[DFT (r2SCAN)] Al5Ga2P4As3 (R3m), lattice fixed to that of In2Al5P4As3: m_e* = 0.36 m0
[r²SCAN+D3(BJ)] BiNS2F6 (Cmmm), +1.5% shear deformation between [100] and [010] (remark: doubtful): m_e* = 1.98 m0
[DFT (r2SCAN)] Cu2NaKRb2Sb2 (Pm), lattice fixed to that of Rb2KNaCu2As2: m_e* = 0.42 m0
[DFT (r2SCAN)] Al2YLaO6 (P4/mmm): m_e* = 0.51 m0
[DFT-LDA] Ag2PbGeO4 (I222): m_e* = 0.73 m0
[DFT (r2SCAN)] K4ThO4 (C2/m): m_e* = 0.74 m0
[HSE06+D3] MoW2Se4Te2 (P3m1) (remark: doubtful): m_e* = 0.47 m0
[optB86b-vdW+U] C6H8Cl2N2Ni (P2/c): m_e* = 2.21 m0
[rVV10] C8H12N4 (P-1), -2.4% uniaxial strain along [001]: m_e* = 3.15 m0
[DFT (PBEsol)] Pb4S2SeTe (P3m1): m_e* = 0.41 m0
[hybrid DFT (HSE06)] HgLi2SiS3Se (Cm): m_e* = 0.24 m0
[rev-vdW-DF2] GaInO3 (Cmc21), ε_biax = -1% in the (010) plane: m_e* = 0.21 m0
[rVV10] SiSe2 (silicon diselenide) (P-3m1), ε_biax = +1.5% in the (0001) plane (remark: doubtful: the gap is so narrow that the bands may be inverted): m_e* = 0.29 m0
[DFT (r2SCAN)] SbScO3 (R3m): m_e* = 0.61 m0
[DFT (PBEsol)] Ag2AlBO4 (I-4): m_e* = 0.37 m0
[PBEsol+D3] carbon dioxide-III, external pressure of 2 GPa: m_e* = 1.35 m0
[DFT-LDA] Ta2Li2SeS3 (P3m1): m_e* = 0.45 m0
[DFT (PBEsol)] Ge2SnSiO8 (Pmmm), [001] axis strained uniaxially by +2%: m_e* = 0.24 m0
[DFT (r2SCAN)] C24H56BiI9N4 (P-1), +3% uniaxial strain along [010], other dimensions held: m_e* = 6.50 m0
[DFT (r2SCAN)] chalcopyrite zinc silicon arsenide, uniaxial ε_[001] = +3.6%, ε_⊥ = 0: m_e* = 0.08 m0
[DFT (PBEsol)] Sc4SrCaO8 (P-31m): m_e* = 0.46 m0
[SG4] paraelectric thiourea (CH4N2S), external pressure of 4 GPa: m_e* = 1.26 m0
[SCAN+rVV10] MgTlSbBr6 (P-31m) (remark: doubtful: it relaxed to a cell whose proportions differ from the given one's by over 8%): m_e* = 0.97 m0
[DFT (PBEsol)] Nb13LiO33 (C2/m), +1.5% shear deformation between [100] and [010] (remark: doubtful: the cells may differ in a second way, such as a distortion that only some of them made, so their differences needn't come from the stated change): m_e* = 0.83 m0